Simulation summary

Task: estimate the HSE06 result for amorphous InGaZnO4 with an O vacancy (site-averaged, N = 6, O-site neighbors: 1 In, 1 Ga, 1 Zn) (remark: a learned potential made the glass; not checked against measurements).
Answer: lowest single-hop vacancy migration barrier, charge +2 0.60 eV